{"compound": "Hf5CP3N", "space_group": "Cm", "method": "r2SCAN", "density of states within about 0.4 eV of the Fermi level [states/eV per atom]": 0.313, "energy of mixing from Hf5CN4 and Hf5CP4 in the I4/m structure [meV/atom]": 130.0}